DFT results

Task: estimate the r²SCAN result for tetragonal AlLiPt2 (I4/mmm).
Answer: bulk modulus B 172 GPa

Task: estimate the r²SCAN result for orthorhombic FeGe4La2 (Amm2).
Answer: bulk modulus B 75 GPa

Task: estimate the r²SCAN result for orthorhombic As2Ca2HgPt (Pmmn).
Answer: bulk modulus B 56 GPa

Task: estimate the r²SCAN result for orthorhombic N5RuSr2Ti2 (Immm).
Answer: bulk modulus B 165 GPa